DFT results

Co1 Ni1 Pd1 [C2/m], (0 0 1) slab, 10.1-Å-thick slab by PET-OMat-S (machine-learned potential) → specific surface energy 1.90 J/m²
Au4 Bi3 Sn2 [C2/m], (1 0 0) slab, 11.8-Å-thick slab by optB88-vdW (remark: doubtful: it includes the strain energy of another functional's geometry) → specific surface energy 0.45 J/m²
Ge1 Ti5 [Cmmm], (1 0 0) slab, 5.8-Å-thick slab by HISS (remark: doubtful: it includes the strain energy of another functional's geometry) → specific surface energy 1.88 J/m²
Ba2PdPH [P21/m], (010) surface, 6.6 Å film by r2SCAN → specific surface energy 0.57 J/m²
ordered W0.1Mo0.9 [P4/mmm], (1 1 0) slab, 8.9-Å-thick slab by HSE06 (remark: doubtful: it includes the strain energy of another functional's geometry) → specific surface energy 3.33 J/m²
Cu5 Pd1 [Cmmm], (1 0 0) slab, 5.5-Å-thick slab by r²SCAN+SOC (remark: doubtful: it includes the strain energy of another functional's geometry) → specific surface energy 1.75 J/m²
Ba1 Cu1 Ga2 [Cmcm], (0 0 1) slab, 3.5-Å-thick slab by PBEsol → specific surface energy 1.03 J/m²
Ca1 O6 Ra2 W1 [Fm-3m], (1 1 0) slab, 12.0-Å-thick slab by PET-MAD-S 1.6 (machine-learned potential) → specific surface energy 1.06 J/m²
Pt2 Te1 [P63/mmc], (0001) slab, 13.0-Å-thick slab by SevenNet-l3i5 (machine-learned potential) → specific surface energy 1.83 J/m²
Pd8Sn [I4/mmm], (110) surface, 5.9 Å film by PBEsol → specific surface energy 1.89 J/m²
Ca1 N2 Si1 [I-42d], (1 1 0) slab, 3.7-Å-thick slab by PET-OMat-S (machine-learned potential) → specific surface energy 1.38 J/m²
Hf2AsP [P63/mmc], (11-20) surface, 7.4 Å film by PBEsol → specific surface energy 1.89 J/m²